DFT results

1. Au2AgZr (Pmmn, no. 59): r²SCAN C11 234 GPa, C12 106 GPa, C13 96.8 GPa, C22 174 GPa, C23 135 GPa, C33 236 GPa
2. FrNaHgSe2 (Cmme): r2SCAN+rVV10 EFG tensor eigenvalue V_zz for Fr -3.38 ×10²¹ V/m², EFG asymmetry (Fr) 0.28, EFG tensor eigenvalue V_zz for Na -0.31 ×10²¹ V/m², EFG asymmetry (Na) 0.90, magnitude of the Na quadrupole coupling constant 0.777 MHz, highest ν_NQR(Na) 0.438 MHz
3. CuCdSnO4 (Imma): r2SCAN+U mean Bader effective charge Q_B of Cu 1.21 e, mean Bader effective charge Q_B of Cd 1.28 e, mean Bader effective charge Q_B of Sn 2.53 e, mean Bader effective charge Q_B of O -1.26 e
4. NaPb2IO6 (P21/c): r²SCAN I–O nearest-neighbor distance 1.88 angstrom, Na–O nearest-neighbor distance 2.31 angstrom, Pb–O nearest-neighbor distance 2.49 angstrom
5. Ga2LiRbBr8 (R-3, no. 148): r2SCAN+rVV10 occupied Br 4p band centre relative to the VBM -1.30 eV
6. PtSc2Ge (P2_1/m, no. 11): r²SCAN reflectivity at 450 nm 43 %, reflectivity at 550 nm 51 %, reflectivity at 633 nm 53 %, reflectivity at 650 nm 54 %
7. Pt2RhMg4 (R-3m, no. 166): r²SCAN ħω_p (intraband, unscreened) 4.51 eV, lowest principal unscreened plasma frequency 4.43 eV, lowest plasmon frequency 7.03 eV, plasmonic figure of merit −ε′/ε″ at 633 nm 0.51, opaque-surface solar absorptance α_sol 33 %, T_lum (film thickness 10 nm) 29 %
8. O'-form P2O5: r2SCAN+rVV10 shear modulus G 43.7 GPa, Young's modulus 101 GPa, ν 0.16, density 2.98 g/cc, K 38.0 GPa, universal elastic anisotropy index 1.8 [experimental value: density 2720 kg/m³ (layer form); P2O5 (amorphous): shear modulus 12.1 GPa, Young's modulus 31.3 GPa (293 K), Poisson's ratio 0.29 (293 K), bulk modulus 25.3 GPa]
9. Ga5PtPdCa (Imm2, no. 44): r²SCAN C44 39.0 GPa, C55 32.6 GPa, C66 37.0 GPa
10. quasi-skutterudite Sn13Ru4Ce3: r²SCAN formation energy per atom -0.43 eV atom⁻¹
11. HfPaSe4 (C2/m, no. 12): HSE calculated bandgap energy 1.48 eV
12. NaLi2AcBi2 (P-3m1): HSE calculated E_g (direct) 1.38 eV, calculated band gap with SOC 0.11 eV, calculated smallest direct gap including spin–orbit coupling (SOC) 0.86 eV
13. ferrocolumbite (Nb2FeO6): HSE calculated bandgap energy 2.37 eV [experimental value: optical gap 2.08 eV (columbite, Fe2+ to Nb5+ charge-transfer transition)]
14. IrNaK2Cl6 (I4/m, no. 87): r2SCAN+rVV10 energy separation between the two highest valence bands 0.00 eV
15. In5PtY3 (P-62m, no. 189): r²SCAN Pt–In nearest-neighbor distance 2.87 angstrom, distance between nearest indium atoms 2.90 angstrom, Y–Pt nearest-neighbor distance 2.97 angstrom
16. In2Tl3KBr6 (C2/m, no. 12): r2SCAN+rVV10 average electron effective mass 0.39 m₀